Computed values

Calculations on CsK3Ta3BiO12 [R-3m] with r2SCAN meta-GGA yield an electron band mass of 0.27 m_0.
With DFT (PBEsol), we obtain for tetragonal Nb2S [P4/nmm] a V/N of 16.5 Å3/atom.
With r²SCAN+SOC, we obtain for a Pb atom occupying a vanadium lattice site (Pb_V) in A15 V3Ir (1-in-24 replacement) an electronic density of states near the Fermi level (within about 0.4 eV) of 0.736 states/eV per atom.
With r2SCAN meta-GGA, we obtain for orthorhombic Co5Cu7 [Cmmm] an electronic density of states near the Fermi level (within about 0.4 eV) of 0.607 states/eV per atom, a spin polarization near EF of -53.21 % and a largest atomic spin magnetic moment of 1.945 μB.
Calculations on a neutral vacant Rh site (Va_Rh) (next to 8 Ir and 4 Rh) in orthorhombic Ir5Rh3 [Cmmm] (in the iridium-rich limit, using a cell of 32 atoms) with DFT (PBEsol) yield a defect formation energy of 1.97 eV.
With r2SCAN meta-GGA, we obtain for a thin (100)-oriented layer of CaAu2GaAl (ca. 8 Å thick, outermost aluminum exchanged for zinc) an electronic density of states near the Fermi level (within about 0.2 eV) of 0.506 states/eV per atom.
With r²SCAN+SOC, we obtain for a Ga atom occupying a Si lattice site (Ga_Si) (site 3 of 3) in monoclinic Ge3Si3C4 [C2] (1-in-15 replacement) an electronic density of states near the Fermi level (within about 0.4 eV) of 0.119 states/eV per atom.
With r2SCAN meta-GGA, we obtain for orthorhombic RhPd6Pt2 [Immm] a V/N of 14.8 Å3/atom.
Calculations on a Ga atom occupying a Zn lattice site (Ga_Zn) (4-fold site) in orthorhombic Sr2Zn3InAl4 [C222] (1-in-9 replacement) with r2SCAN meta-GGA yield a unit-cell parameter a of 6.190 angstrom, a lattice parameter b of 6.202 angstrom, a unit-cell parameter c of 11.27 angstrom, an average distance from the impurity site to the 4 nearest atoms of 2.750 angstrom and a change in average atomic volume of 0.374 %.
With TM, we obtain for a neutral Mg-on-Al antisite (Mg_Al) (site 1 of 2) in tetragonal MgHf12Al3 [P4/mmm] (pure-element reservoirs, 32-atom supercell) (remark: doubtful: it includes the strain energy of another functional's geometry) a defect formation energy of 1.17 eV.
Calculations on a neutral Cu interstitial in SrMgCu2 [P63/mmc] (32-atom cell) with r²SCAN+SOC yield an electronic density of states near the Fermi level (within about 0.4 eV) of 0.447 states/eV per atom.
With DFT (PBEsol), we obtain for Au4Al3 [I4/mmm] a B0 of 137 GPa.